Calculated properties

We ran r2SCAN ΔSCF on F_O-N_O in rhombohedral AlLaO3 in R-3c (charge 0, atom: Al with 4 O at 1.83 to 1.90 Å, 1 N at 1.88 Å and 1 F at 2.08 Å, 1.9 Å from the defect) (remark: such values missed their lab check, which had only other elements) and found that its core-level Al 2p binding-energy shift (relative to the perfect crystal) is -0.23 eV, its initial-state part of the Al 2p shift (relative to the perfect crystal) is -0.14 eV and its final-state (screening) part of the Al 2p shift (relative to the perfect crystal) is -0.09 eV.
When a Si_i center in S3SeZn4 in P-43m (atomically ordered alloy) is calculated with r2SCAN with HSE06 band edges (remark: a lower state may be missing; an unsure finite-size correction; the host's gap may be too narrow; the guest may have taken a host atom's site), the transition level above valence band (+4/+2) is 1.00 eV and the transition level below conduction band (+4/+2) is 2.04 eV.
When a surface Ti atom (bonded to H and 9 Ti; 0.1 Å below the adsorbate-free surface's top heavy atom; one of 3 alike) beside reacted SiMe2(NMe2)2 (split into C4H10NSi (on Ti), 2 × H (on Ti) and C2H6N (on Ti)) on clean Ti(0001) (adsorption density 0.84 nm⁻²) is calculated with r2SCAN on r2SCAN+rVV10 geometries (remark: other products may be lower), the Bader charge of Ti (ground state) is 0.14 e, the Bader charge of Ti (with the core hole, counting its charge) is -0.50 e and the range of the initial-state Ti 2p3/2 shifts over the like atoms (highest less lowest) is 0.23 eV.
We ran r²SCAN on Cl_Se-O_Se in 2H-Se2W (2H polytype, at the measured lattice, charge +1, C3v symmetry, local vibrational mode: the 3rd highest of 4) (remark: may lie within the host's longitudinal optical band) and found that its harmonic wavenumber is 317 cm-1.
We ran LAK on r2SCAN geometries on an O atom (bonded to 1 Ga and 2 Zn; 3.51 Å from the defect) at an O vacancy (charge 0; the missing O was bonded to 1 In, 1 Ga and 2 Zn; nearest metals Zn at 1.8 Å, In at 1.9 Å, Zn at 1.9 Å, Ga at 2.5 Å and Zn at 3.4 Å) in amorphous phase of In-Ga-Zn-O with 1:1:2 cation stoichiometry (remark: such values missed their lab check; a learned potential made the glass) and found that its quadrupole coupling C_Q of ¹⁷O is 4.01 MHz.
When a Zn atom (bonded to 4 O at 1.91 to 2.07 Å; 2.3 Å from the defect's centre; 1.5 Å into the amorphous HfO2 from the interface) at an O vacancy (charge +2; 3.1 Å into the amorphous HfO2 from the interface) in a stack of amorphous InGaZn4O7 capped with amorphous HfO2 is calculated with HSE06 ΔSCF (remark: atoms' shifts narrowly missed their lab check; one small model of the interface; includes a wider rearrangement of the stack), the core-level Zn 2p binding-energy shift (relative to the same atom without the defect) is 0.47 eV.
We ran harmonic transition-state theory on r2SCAN+rVV10//rev-vdW-DF2 on the reaction SiH3Cl* → SiH2Cl* + H* on Si-terminated MnP-type RhSi(011) (axes b < a < c) precovered with 4.4 CH2CHCH2 per nm² (in-plane cell area 1.58 nm²) (remark: the same calculation in rev-vdW-DF2 missed its lab check on clean surfaces' barriers; an adsorbed state may be short-lived; the layer rearranges into a higher form than its reference, and a lower one may exist; DFT didn't follow the whole path) and found that its log10 of the forward rate constant in s⁻¹ (200 °C) is 3.7, its log10 of the forward rate constant in s⁻¹ (300 °C) is 5.0 and its log10 of the forward rate constant in s⁻¹ (400 °C) is 5.9.
We ran HSE06 on an interfacial N dangling bond backed by three Ga, with H added, in Si3N4 on the polar faces of GaN (1.1 Å deep in GaN, interface 2, N-face (000-1) GaN/Si3N4) (remark: one site in one model) and found that its net spin moment (charge state 0) is 0.00 μB.
When a parallel-plate capacitor of wurtzite-type Al0.67Sc0.33N(0001) with both W(110) plates grounded (8 cation planes thick, ordered alloy with zigzag chains of the rarer cation, bcc W strained to fit the film, abrupt single-domain model, with 1/3 N removed for each outermost cation at its top interface, at the top electrode) is calculated with PBEsol on r2SCAN+rVV10 geometries (remark: the same calculation in r2SCAN+rVV10 missed its lab check; includes any change in the interface's bonding), the change in the electron barrier on polarization switching (pointing away from the electrode minus toward it) is -0.15 eV.
When a Pd_Ir center in IrSi in Pnma (element-rich limits at μi = μi(pure element) or where a vacancy formation energy reaches zero, other compounds neglected) is calculated with RPBE on r2SCAN geometries (remark: not checked against measurements), the solution energy (Ir-rich, Pd from bulk Pd) is -0.07 eV and the solution energy (Si-rich, Pd from bulk Pd) is -1.40 eV.
We ran r²SCAN on a Ga atom (bonded to 4 O; 2.45 Å from the defect) at interstitial H (charge -1; as H on metal; nearest metals Ga at 1.5 Å, Ga at 2.5 Å, Ga at 2.8 Å, Ga at 2.9 Å and Ga at 2.9 Å) in amorphous Ga-Zn mixed oxide with a molar Ga-to-Zn ratio of 5:1 (remark: such values missed their lab check; a learned potential made the glass; usually not the lowest form at this charge; includes a lasting rearrangement of the glass) and found that its quadrupole coupling C_Q of ⁷¹Ga is -20.4 MHz and its field-gradient asymmetry η is 0.49.
We ran r²SCAN on an O atom (neighbours Ga at 1.83 Å (which has 4 O), In at 2.08 Å (6 O), In at 2.12 Å (5 O); 2.74 Å from the defect) at interstitial H (charge -1; as H on metal; nearest metals Zn at 1.6 Å, In at 2.4 Å, Ga at 2.9 Å, In at 3.0 Å and In at 3.0 Å) in amorphous phase of In-Ga-Zn-O with 4:1:1 cation stoichiometry (remark: such values missed their lab check; a learned potential made the glass; usually not the lowest form at this charge) and found that its quadrupole coupling C_Q of ¹⁷O is 5.37 MHz and its field-gradient asymmetry η is 0.69.
When the band of the Si-O stretch of OH bonded to Si (mixed with the motion of the slab's own bonds; bend of OH bonded to Si; the higher in wavenumber of 2 such; 2 modes per cell) at the reacting site before the step O-MoCl4* + N2H4 → O-MoCl3(NHNH2)* + HCl (earlier: MoCl5 binds at O-H and loses Cl as HCl) on (101)-oriented alpha-cristobalite SiO2 with 4.9 Q3 Si-OH surface sites per nm² (in-plane cell area of 1.6 nm²) is calculated with r2SCAN+rVV10 (remark: such values missed their lab check in r2SCAN+rVV10), the harmonic wavenumber (intensity-weighted mean) is 968 cm-1.
When the gas-phase ligand exchange MoHCp(CO)3 + Al(CH3)3 → MoH(CH3)(CO)3 + Al(CH3)2Cp is calculated with r2SCAN-D4//ωB97X-D3(BJ) (remark: not checked against measurements), the reaction enthalpy at 298 K is 236.5 kJ/mol.
We ran optB88-vdW on rev-vdW-DF2 geometries on an ordered monolayer of the amine C6H7N (R-NH2 → RNH2*, R = phenyl) on bare NiAl(110) surface (grafting density 3.46 molecules/nm², 2 per simulation cell) (remark: not checked against measurements) and found that its reaction energy per molecule (from the uncoated surface and the gas, negative if favourable) is -1.12 eV.
When the N2H4* → NH2NH* + H* step on the (10-15) facet of Ru precovered with 2.2 TMM per nm² (1.35 nm² cell, tmm: trimethylenemethane) is calculated with RPBE//rev-vdW-DF2 (remark: not checked against measurements; the layer rearranges into a lower form than its reference; the layer has a lower arrangement that the search missed; the search may have missed a lower arrangement of the layer), the reaction energy (each species adsorbed separately) is -0.28 eV.